When a shorted capacitor of wurtzite Al0.67Sc0.33N (0001) between Pt(111) electrodes (8 cation planes thick, ordered alloy with zigzag chains of the rarer cation, fcc Pt strained to fit the film, single domain, with 1/3 O added for each outermost cation at its top interface, polarized toward the top interface) is calculated with RPBE on r2SCAN+rVV10 geometries (remark: not checked against measurements; an interface reacted; includes any change in the interface's reconstruction), the energy of the oxidized interface relative to the stoichiometric one (uncorrected, referenced to O2 at 0 K) is -2.17 eV per O added. We ran r2SCAN+rVV10 on a metal-ferroelectric-metal stack of (111)-oriented Pca2_1 Hf0.5Zr0.5O2 and Rh(111) electrodes at zero bias (6 cation planes thick, ordered alloy, fcc Rh strained to fit the film, abrupt single-domain model, polarization counted from cubic fluorite, with 1 O added for each outermost cation at its top interface, polarized toward the top interface) (remark: not checked against measurements; includes any change in the interface's reconstruction) and found that its energy of the oxidized interface relative to the stoichiometric one (uncorrected, referenced to O2 at 0 K) is -1.96 eV per O added. We ran PBEsol on r2SCAN+rVV10 geometries on a shorted capacitor of wurtzite AlN (0001) between Pt(111) electrodes (8 cation planes thick, fcc Pt strained to fit the film, single domain, with 1/3 O added for each outermost cation at its top interface, polarized toward the top interface) (remark: not checked against measurements; an electrode reconstructed; an interface reacted; an electrode reconstructed in the reference capacitor; includes any change in the interface's reconstruction) and found that its energy of the oxidized interface relative to the stoichiometric one (uncorrected, referenced to O2 at 0 K) is -1.56 eV per O added.